Simulation summary

GeBi4Te7 in No. 164 (-2.4% uniaxial strain along [11-20]) was studied in DFT (LDA), where its volume equals 31.5 Å³ per atom.
MnGa2S2Se2 in No. 1 was studied in DFT (r2SCAN), where its lowest optical phonon at the zone centre (negative if imaginary) equals 85.87 cm⁻¹.
Mg2CdHgZn2Te6 in No. 3 was studied in AM05, where its electron effective mass equals 0.06 electron masses.
Mg3V2O8 (magnesium orthovanadate) in No. 64 (+1.5% biaxial strain in the (100) plane) was studied in DFT (PBEsol), where its lowest optical phonon at the zone centre (negative if imaginary) equals 137.8 cm⁻¹, its mean electronic relative permittivity equals 3.779 and its long-wavelength refractive index (mean over directions) equals 1.944.
Within SevenNet-0 (machine-learned potential), the potassium sodium zinc fluoride K2NaZnF6 in No. 225 is found to have a formation energy of -2.41 eV per atom.
Fe2CoPt2Ni in P4mm was studied in EAM (force field) (remark: without LO-TO splitting), where its highest zone-center phonon equals 292 cm⁻¹.
anti-ThCr2Si2-type Gd2BiO2 (+2% biaxial strain in the (001) plane, other dimensions held) was studied in CHGNet 0.3.0 (machine-learned potential) (remark: without LO-TO splitting), where its highest zone-center phonon equals 409 cm⁻¹.
Within PET-OMat-S (machine-learned potential), the platinum aluminum silicide PtAl4Si in No. 166 is found to have a volume of 17.8 Å³ per atom.
Within r²SCAN+D3(BJ)-ATM, the hafnium gallium nitride Hf2GaN in No. 166 is found to have a computed band gap of 0.00 eV.
PtCu in Pm-3m was studied in DFT (LDA), where its volume equals 12.9 Å³ per atom.
Within hybrid DFT (HSE06), the yttrium ruthenium gallium boride YRu2Ga2B in No. 123 is found to have a density of states within about 0.2 eV of the Fermi level of 0.232 states/eV per atom.
Within DFT (r2SCAN), Ga4Al3PAs6 in R3m (+3% uniaxial strain along [0001]) (remark: without LO-TO splitting) is found to have a highest zone-center phonon of 402 cm⁻¹.
Within hybrid DFT (HSE06), the magnesium tin lead arsenide Mg2Sn3PbAs4 in No. 6 is found to have a computed band gap of 0.00 eV.
Zn2Hg2STe3 in R3m was studied in MACE-MPA-0 (machine-learned potential), where its volume equals 30.8 Å³ per atom.
Within DFT (PBEsol), intermetallic ScAg2Al3 in No. 191 is found to have a density of states within about 0.2 eV of the Fermi level of 0.287 states/eV per atom, a shear modulus (Hill average) of 59.93 GPa, a Young's modulus (Hill average) of 150.0 GPa, an elastic constant C11 of 173.7 GPa, an elastic constant C12 of 52.87 GPa and an elastic constant C13 of 62.04 GPa.
Within DFT (r2SCAN), the cadmium tin telluride CdSn4Te5 in No. 79 is found to have a density of states within about 0.2 eV of the Fermi level of 0.073 states/eV per atom.